Simulation summary

crystal; space group; system; method; remark; result
c-boron nitride; -; defect pair of interstitial H and a S atom occupying a N lattice site (H_i–S_N), charge +1, spin 1/2, about Cs symmetry, nucleus: H with 1 N at 1.03 Å and 1 B at 1.34 Å, part of the defect, 1.34 Å from the atom with the most spin; HSE06; this charge is never the stable one; "¹H Fermi contact coupling -32.0 MHz; ¹H anisotropic hyperfine constant b (A∥ = a + 2b) 53.5 MHz; atomic spin population (Voronoi partitioning) 0.135 electrons; Ns↑ − Ns↓ in the atom's PAW sphere -0.003 electrons; p-orbital spin population in the atom's PAW sphere 0.043 electrons"
alpha-quartz germanium(IV) oxide; #152; defect pair of interstitial H and a F atom occupying an O lattice site (H_i–F_O), charge +1, spin 1/2, about C1 symmetry, nucleus: H with 1 O at 0.99 Å, part of the defect, 2.47 Å from the atom with the most spin; r2SCAN on HSE06 geometries; this charge is never the stable one; "¹H Fermi contact coupling 9.89 MHz; ¹H anisotropic hyperfine constant b (A∥ = a + 2b) 4.33 MHz; atomic spin population (Voronoi partitioning) 0.010 electrons"
magnesium monoxide; -; defect pair of interstitial H and an Al atom occupying a Mg lattice site (H_i–Al_Mg), charge +1, spin 1/2, about Cs symmetry, nucleus: H with 4 Mg at 1.84 to 1.91 Å and 4 O at 1.91 to 1.98 Å, part of the defect and with the most spin; PBEsol on HSE06 geometries; this charge is never the stable one; "¹H Fermi contact coupling 1031 MHz; ¹H anisotropic hyperfine constant b (A∥ = a + 2b) 1.48 MHz; atomic spin population (Voronoi partitioning) 0.455 electrons"
hafnon (hafnium(IV) silicate); -; defect pair of interstitial H and a La atom occupying a Hf lattice site (H_i–La_Hf), charge -1, spin 1/2, about C1 symmetry, nucleus: H with 2 Si at 1.87 to 2.05 Å, 4 O at 1.91 to 2.14 Å and 1 La at 2.62 Å, part of the defect and with the most spin; r2SCAN on HSE06 geometries; this charge is never the stable one; "¹H Fermi contact coupling 1238 MHz; ¹H anisotropic hyperfine constant b (A∥ = a + 2b) 4.34 MHz; atomic spin population (Voronoi partitioning) 0.587 electrons"